MgO (space group Fm-3m), vacancy of Mg, charge +2, spin 2, about D4h symmetry, nucleus: O with 5 Mg at 2.07 to 2.10 Å, 3.0 Å from the atom with the most spin, mean of 2 alike by r2SCAN on HSE06 geometries (remark: HSE06, which gave the structure, may spread the hole too far) -> eQV_zz/h at the ¹⁷O nucleus -2.71 MHz, Voronoi atomic spin population ρ 0.273 electrons
α-quartz SiO2 (space group P3221), Sn on Si's site next to a vacancy of O, charge -1, spin 1/2, about C1 symmetry, nucleus: O with 2 Si at 1.61 to 1.64 Å, 3.66 Å from the atom with the most spin by r2SCAN on HSE06 geometries -> eQV_zz/h at the ¹⁷O nucleus -4.91 MHz, Voronoi atomic spin population ρ 0.018 electrons
α-Al2O3 (space group R-3c), Mg on Al's site next to interstitial H, charge -1, spin 1/2, about C3 symmetry, nucleus: O with 3 Al at 1.82 to 1.91 Å and 1 Mg at 1.99 Å, 2.1 Å from the atom with the most spin, mean of 3 alike by r2SCAN on HSE06 geometries (remark: this charge is never the stable one; the sign means little, as η is near 1) -> eQV_zz/h at the ¹⁷O nucleus 2.14 MHz
monoclinic HfO2 (space group P21/c), Cu on Hf's site, charge 0, spin 1/2, about C1 symmetry, nucleus: O with 3 Hf at 2.06 to 2.16 Å and 1 O at 2.35 Å, 2.35 Å from the atom with the most spin by r2SCAN on HSE06 geometries (remark: a lower, rearranged state exists) -> eQV_zz/h at the ¹⁷O nucleus -2.82 MHz, Voronoi atomic spin population ρ 0.204 electrons
monoclinic ZrO₂ (space group P2₁/c), interstitial N, charge -2, spin 1/2, about C1 symmetry, nucleus: O with 3 Zr at 2.05 to 2.19 Å and 1 N at 2.20 Å, 2.2 Å from the atom with the most spin by r2SCAN on HSE06 geometries (remark: this charge is never the stable one) -> eQV_zz/h at the ¹⁷O nucleus 0.89 MHz, Voronoi atomic spin population ρ 0.172 electrons
anatase TiO₂ (space group I4₁/amd), Fe substitutional on Ti, charge +2, spin 2, about Cs symmetry, nucleus: O with 1 Fe at 1.86 Å and 2 Ti at 1.99 to 2.01 Å, 1.86 Å from the atom with the most spin by r2SCAN on HSE06 geometries (remark: a lower, rearranged state exists) -> eQV_zz/h at the ¹⁷O nucleus -3.96 MHz, Voronoi atomic spin population ρ 0.073 electrons
InGaZnO₄ (space group P2/m), Hf substitutional on In next to interstitial O, Ga and Zn ordered in rows, charge +2, spin 1/2, on the In site with 6 O at a mean 2.19 Å, about Cs symmetry, nucleus: O with 1 O at 1.32 Å, 1 Ga at 2.22 Å and 1 Hf at 2.30 Å, part of the defect and with the most spin by PBEsol on HSE06 geometries (remark: the sign means little, as η is near 1) -> eQV_zz/h at the ¹⁷O nucleus 11.3 MHz